[OFR2] CaZn2Al2 (P4/nmm), (110) surface, 4.1 Å film: calculated E_g = 0.00 eV
[hybrid DFT (HSE06)] magnesium orthovanadate (R3̄m): average volume per atom = 10.9 Å^3/atom